{"formula": "HfZrO4", "sg": "Pc", "case": "Mg on Hf's site next to interstitial H, polar orthorhombic phase, Hf and Zr in alternate (001) planes, charge -1, C1 symmetry, local vibrational mode: the highest of 2, mainly a stretch of O-H", "xc": "r2SCAN meta-GGA", "H→D isotope shift of the defect's harmonic vibrational frequency [cm^-1]": -993.1, "H/D wavenumber ratio in the harmonic approximation on deuteration of the defect": 1.375, "Δω_harm (¹⁶O → ¹⁸O at an O site 0.97 Å from the defect H) [cm^-1]": -11.3}
{"formula": "the Σ3 (112)[1-10] symmetric tilt grain boundary in L12 Al3Sc", "xc": "r2SCAN meta-GGA", "remark": "not checked against measurements", "grain-boundary energy γ_GB [J m⁻²]": 0.94, "excess volume per area, ΔV/A [Å]": 0.29}
{"formula": "wz-AlN with a cation-site Sc concentration of 25%", "case": "(0001) film, equibiaxial strain +3%, one SQS realization (Al36Sc12N48), single polarization domain", "xc": "r²SCAN+rVV10", "remark": "not checked against measurements", "piezoelectric coefficient e33 [C/m2]": 3.21, "piezoelectric coefficient e31 [C/m2]": -0.63, "piezoelectric coefficient e15 [C/m2]": -0.08, "effective piezoelectric stress coefficient e31,f of a clamped film [C/m2]": -2.93}
{"formula": "hydroxylated hexagonal La2O3(0001), with 10.0 OH per nm²", "case": "reaction SiMe3(NMe2) → SiMe3* + NMe2* (with further changes of bonds; SiMe3(NMe2) = (dimethylamino)trimethylsilane), 1.20 nm² cell", "xc": "HSE06-D3(BJ)//r²SCAN+rVV10", "remark": "not checked against measurements; other bonds change too; the slab has a lower form; the surface has many forms, and lower ones may exist", "energy of the adsorbed products relative to the separated reactants [eV]": -1.90}
{"formula": "GaP", "sg": "F-43m", "case": "Frank partial of vacancy type, Burgers vector 1/3⟨111⟩, line along ⟨110⟩, fault plane (111), lowest core structure found, dipole array with cores 17 Å apart", "xc": "r2SCAN meta-GGA", "remark": "not checked against measurements; a split core, whose energy depends on the cell", "average dislocation core energy of the Ga-core and P-core dislocations, core cutoff radius b [eV/Å]": 0.780, "total energy per unit length of dislocation line, E_core + E_el + E_SF, Ga/P core average [eV/Å]": 1.035}
{"formula": "bare Mo(110) surface", "case": "reaction SiMe(NMe2)3 → SiMe(NMe2)2* + NMe2* (SiMe(NMe2)3 = tris(dimethylamino)(methyl)silane), surface cell area 1.12 nm², p = 10 Pa", "xc": "transition-state theory on optB88-vdW//r²SCAN+rVV10", "remark": "r2SCAN+rVV10 missed its lab check on sticking probabilities; the saddle may be that of another motion", "log10(net TOF / s⁻¹) at 150 °C, without competing reactions": 4.3, "log10(net TOF / s⁻¹) at 250 °C, without competing reactions": 4.2, "log10(net TOF / s⁻¹) at 350 °C, without competing reactions": 4.2, "log10(net TOF / s⁻¹) at 450 °C, without competing reactions": 4.0}
{"formula": "h-BN-like AlN constrained to flat layers with 8.33% cation-site Y forming continuous columns along [0001]", "case": "Al44Y4N48 cell at its equilibrium lattice parameters", "xc": "DFT-LDA", "remark": "not checked against measurements", "lattice parameter a [Å]": 3.315, "c [Å]": 4.273}
{"formula": "amorphous In-Ga oxide (In:Ga = 2:1)", "case": "O atom (bonded to 2 In and 1 Ga; 2.64 Å from the defect) at interstitial H (charge -1; as H on metal; nearest metals In at 1.9 Å, In at 1.9 Å, Ga at 2.5 Å, Ga at 2.6 Å and In at 3.2 Å)", "xc": "r2SCAN meta-GGA", "remark": "not checked against measurements; a learned potential made the glass; usually not the lowest form at this charge; includes a lasting rearrangement of the glass; without the cell's charged background, about 0.2 eV higher per unit of positive charge; with the core hole its sign may differ", "initial-state O 1s core-level binding energy shift relative to the O average in the defect-free film [eV]": 0.23, "initial-state O 1s core-level binding energy shift relative to the same atom in the defect-free structure [eV]": -0.27}
{"formula": "AlB2-type zirconium diboride", "case": "r2SCAN-relaxed structure", "xc": "PBEsol + Boltzmann transport with a constant relaxation time", "remark": "the same calculation in r2SCAN missed its lab check on Hall coefficients for a constant mean free path", "ordinary Hall effect (OHE) coefficient in a weak a-axis magnetic field at 295 K (negative for electrons) [×10⁻¹⁰ m³/C]": -23.9, "ordinary weak-field Hall coefficient at 295 K with the field along the c axis (negative for electron-like carriers) [×10⁻¹⁰ m³/C]": -14.7, "directionally averaged low-field Hall coefficient R_0 at T = 295 K [×10⁻¹⁰ m³/C]": -20.8}
{"formula": "SiCl2/α-cristobalite SiO2(101), surface groups: 2.4 OSiMe3 nm⁻² + 2.4 OH nm⁻²", "case": "coverage 0.61 per nm², reacted: SiCH3Cl2 (with CH3 from the surface, on Si)", "xc": "r²SCAN+rVV10", "remark": "not checked against measurements; one of several forms of this termination; other products may be lower", "energy of reactive adsorption from the gas phase, negative for exothermic adsorption [eV]": -2.04}
{"formula": "TiO2 in the rutile structure with Al on 2 of the Ti sites and 1 O site left vacant in 16 formula units", "case": "most energetically favorable configuration examined, (100) film with +1% biaxial misfit strain, symmetry P1, ideal rutile parent-cell axes", "xc": "DFT-LDA", "remark": "the same calculation in r2SCAN+rVV10 missed its lab check; the rutile cell can't hold a distortion that may lower it; the cell is polar, so this may be a frozen ferroelectric's response; r2SCAN+rVV10 missed a lab check of how strain shifts anatase's soft mode; undoped rutile TiO2 comes out much too soft", "ω_soft (E ∥ a) [cm^-1]": 80, "soft-mode frequency (E ∥ b) [cm^-1]": 80, "polar soft-mode frequency ω_SM along c [cm^-1]": 43, "fractional soft-mode contribution to ε_ion along a": 0.38, "proportion of the ionic dielectric response along b arising from the soft phonon": 0.45, "proportion of the ionic dielectric response along c arising from the soft phonon": 0.92}
{"formula": "pristine Ru(0001)", "case": "C atom (in C13H17HfO; bonded to H, 2 C and Hf; one of 6 alike) of reacted Hf(MeCp)2Me(OMe) (split into C13H17HfO (on Ru) and CH3 (on Ru)), coverage 0.63 × 10¹⁴ cm⁻²", "xc": "RPBE ΔSCF on r²SCAN+rVV10 geometries", "remark": "its lab check passed, but had no case like this; other products may be lower; a charge-transfer final state, so the main line may lie higher", "C 1s binding energy (referenced to the Fermi level, calibrated to one measured line) [eV]": 284.63}
{"formula": "4-atom In cluster on bare Ti-terminated TiN(111)", "case": "most stable structure located, not reacted with the substrate", "xc": "RPBE", "remark": "the same calculation in r2SCAN+rVV10 missed its lab check; a larger cell may hold a lower, longer shape; the slab's magnetism may be an artefact", "average binding energy per atom of the supported cluster, free-atom reference (positive = bound) [eV]": 2.77, "E_2 + E_2 − E_N (adsorbed clusters, N the total number of atoms) [eV]": 0.50}
{"formula": "clean α-Al2O3(0001)", "case": "surface Al atom (bonded to H and 3 O; 0.6 Å above the adsorbate-free surface's top heavy atom) beside reacted SiH3(NEt2) (split into C4H12NSi (on Al and O) and H (on Al)), coverage 0.73 × 10¹⁴ cm⁻²", "xc": "HSE06 ΔSCF on r²SCAN+rVV10 geometries", "remark": "its lab check passed, but had no case like this; its calibration, in a metal, may not carry over; other products may be lower", "Al 2p3/2 XPS binding energy referred to the vacuum level of the surface before adsorption and calibrated to a single measured peak [eV]": 78.11}
{"formula": "a-In-Ga-O (cation ratio In:Ga = 3:1)", "case": "O atom (bonded to 2 In and 1 Ga; 1.97 Å from the defect) at an O vacancy holding one H (charge -1; as H on metal; the missing O was bonded to 1 In and 2 Ga; nearest metals Ga at 1.8 Å, In at 2.0 Å, Ga at 2.7 Å, Ga at 3.0 Å and Ga at 3.5 Å)", "xc": "r2SCAN meta-GGA", "remark": "such values missed their lab check; a learned potential made the glass; it may ionize in a larger cell; metals trap two of the electrons, and in HSE06 such forms are almost never as stable as charge +1", "¹⁷O NMR quadrupolar coupling parameter C_Q [MHz]": 5.47, "quadrupolar asymmetry parameter η_Q": 0.49}
{"formula": "the bcc W(110) / 7 atomic planes of hcp Ti(0001) / bcc W(110) junction", "case": "listed from the bottom up, matched at 15:14:15 surface cells, strained by up to 1.3%, close-packed rows parallel", "xc": "PBEsol + SOC + Landauer transport", "remark": "the same calculation in r2SCAN missed its lab check on sharp joins of pure metals; an idealized interface", "specific resistance [fΩ m²]": 5.02, "R̄ [%]": 78.9, "Landauer G/A [×10¹⁵ S/m²]": 0.1572}
{"formula": "H-occupied O vacancy in amorphous In-Ga oxide with In:Ga = 1:2", "case": "charge +1, with H bonded to Ga at 1.60 Å, In at 2.05 Å, Ga at 2.12 Å, and 2.47 Å from the nearest O", "xc": "r2SCAN meta-GGA", "remark": "a learned potential made the glass; this method's wavenumbers just missed their lab check", "wavenumber of the stiffest harmonic H mode [cm^-1]": 1782, "H Bader charge [e]": -0.48}
{"formula": "iridium (Ir)", "sg": "Fm-3m", "case": "under [221] uniaxial tensile stress", "xc": "DFT (PBEsol)", "remark": "the same calculation in r2SCAN missed its lab check; in r2SCAN an instability sets in before the peak", "tensile σ_ideal (first true-stress peak) [GPa]": 36.7}
{"formula": "atomically smooth, adsorbate-free Al-terminated RuAl(100) with the CsCl structure", "case": "lateral cell area of 142 Å²", "xc": "r²SCAN + Boltzmann transport", "remark": "this method missed its lab check on pure metals", "1 - p (0 for a specular surface)": 0.014, "resistivity size-effect coefficient per surface, Δρ × t, thick-film limit [μΩ cm nm]": 0.11, "1 - p, unrelaxed (0 for a specular surface)": 0.057, "thickness-normalized surface resistivity contribution, Δρ·t per surface, thick film, hypothetical perfectly diffuse surface [μΩ cm nm]": 8.33}
{"formula": "amorphous In-Ga-Zn oxide (In:Ga:Zn = 5:1:3)", "case": "11 non-hydroxyl O atoms (those within 4 Å of the defect) at interstitial H (charge -1; as a hydroxyl; nearest metals In at 2.5 Å, In at 2.6 Å, In at 2.6 Å, In at 2.7 Å and Zn at 3.4 Å)", "xc": "r2SCAN meta-GGA", "remark": "not checked against measurements; a learned potential made the glass; it may ionize in a larger cell; metals trap two of the electrons, and in HSE06 such forms are almost never as stable as charge +1; includes a lasting rearrangement of the glass; without the cell's charged background, about 0.2 eV higher per unit of positive charge", "mean O 1s binding energy shift in the initial-state approximation, relative to the same atoms without the defect [eV]": 0.17}
{"formula": "O2 adsorbed on the hydroxylated monoclinic HfO2 (001) surface (7.6 bridging OH/nm²)", "case": "non-dissociative adsorption, θ = 0.95 nm⁻²", "xc": "r²SCAN+rVV10", "surface deformation energy [eV]": 0.01, "E_def(adsorbate) [eV]": 0.00, "interaction energy of the deformed adsorbate and surface [eV]": -0.23, "E_c^nl contribution to E_ads [eV]": -0.13, "ΔZPE_ads [eV]": 0.02, "highest-frequency harmonic mode of the adsorbate [cm^-1]": 1608}
{"formula": "a-In-Ga-O (cation ratio In:Ga = 1:5)", "case": "O atom (bonded to 1 In and 2 Ga; 2.37 Å from the defect) at an O vacancy holding two H (charge 0; as two H on metals; the missing O was bonded to 3 Ga; nearest metals Ga at 2.0 Å, Ga at 2.0 Å, Ga at 2.5 Å, Ga at 3.2 Å and Ga at 3.6 Å)", "xc": "r2SCAN meta-GGA", "remark": "such values missed their lab check; a learned potential made the glass; the sign means little, as η is near 1", "¹⁷O NMR quadrupolar coupling parameter C_Q [MHz]": -4.88, "quadrupolar asymmetry parameter η_Q": 0.91}
{"formula": "one Zr atom on free-standing graphene with a six-atom hole (one ring) whose 6 rim atoms each carry one F", "xc": "RPBE on r²SCAN+rVV10 geometries", "remark": "the same calculation in r2SCAN+rVV10 missed its lab check", "transition-state energy for penetration relative to the free atom [eV]": -1.42, "energy at the through-sheet saddle point with respect to an adatom on the defect-free sheet [eV]": -0.03}
{"formula": "loss of one H atom from adsorbed CHC to the surface, forming C2* and H*, on Si-terminated TaSi2(10-12)", "xc": "rev-vdW-DF2", "remark": "not checked against measurements", "reaction energy relative to isolated adsorbed species, without coadsorbate interactions [eV]": 0.79}